Sn on ZnS(110) by r2SCAN with HSE06 band edges (remark: this method failed a lab check: a barrier's change between two contacts on one III–V crystal; this method failed a lab check: a barrier's change between two nitrides or other such compounds on Si or Ge) → electron injection barrier 1.39 eV, hole injection barrier 1.96 eV
VNi2 on diamond(001) by r2SCAN with HSE06 band edges (remark: this method failed its lab check) → electron injection barrier 4.44 eV, hole injection barrier 0.86 eV